First-principles data

compound  case  method  remark  energy of adsorption, negative when adsorption is favorable [eV]
Ga(tBu)3 adsorbed on α-cristobalite SiO2(101) with 4.9 single silanols per nm²  molecular adsorbate, areal density 0.61 nm⁻²  r²SCAN+rVV10  this method missed its lab check  -1.18